Computed values

## a-SiO2 surface, OH coverage 4.1 nm⁻², reaction O-H* + O-Cu(dmap)* → (O)2Cu* + Hdmap (later ligand exchange; following O-H* + Cu(dmap)2 → O-Cu(dmap)* + Hdmap; the grafted Cu is bonded to one O of the surface; dmap = 1-dimethylamino-2-propoxo), in-plane supercell area 1.45 nm²
HSE06-D3(BJ)//r²SCAN+rVV10 with a CCSD(T) cluster correction results
remark: r2SCAN+rVV10 missed its lab check on barriers; may be largely strain; one patch of a glass that a learned potential made
activation barrier (from the start of the path): 0.27 eV
reverse barrier (from the adsorbed products): 0.48 eV

## (2×1)-reconstructed Ge(100) surface with each dimer atom capped by a single H, etch step (*Ge)2(*GeH)Ge(OCH3) + HCl(g) → (*Ge)2GeCl(OCH3) + *GeH2 (HCl breaking the Ge-Ge dimer bond), A_cell = 1.28 nm²
HSE06-D3(BJ)//r²SCAN+rVV10 with a ωB97M-V cluster correction results
remark: r2SCAN+rVV10 missed its lab check on barriers; a proton is already shared or passed in the adsorbed state
activation barrier (from the adsorbed state): 1.77 eV

## otherwise H-covered Si(001)-2×1 with rebonded SB steps, reaction SnH4(g) → SnH3* + H* (dissociative adsorption) at the two atoms of the upper terrace's last dimer (bare Si and bare Si), 4.73 nm² cell
r²SCAN+rVV10 results
remark: this method missed its lab check on barriers; no saddle was found
activation barrier (from the start of the path): 0.00 eV